Compound; Symmetry; Case; Functional; Remark; Result
titanium disilicide; Fddd, #70; solute Ge atoms, rich limits from the elemental reference phases or the onset of spontaneous vacancy formation, neglecting secondary compound phases; RPBE on r2SCAN geometries; not checked against measurements; "activation energy for interstitial diffusion at equilibrium under Ti-rich conditions, referenced to the most stable site 3.77 eV; activation energy for interstitial diffusion at equilibrium under Si-rich conditions, referenced to the most stable site 3.00 eV"
corundum (alumina); -; Ru_{i}, spin magnetic moments of 0 and 1 μB in charge states +2 and +1, respectively; DFT-HSE06; "from an extrapolated curve; such barriers missed their lab check, and real ones can be far lower"; classical electron-capture energy barrier from the crossing of the configuration-coordinate curves, initial charge +2 0.17 eV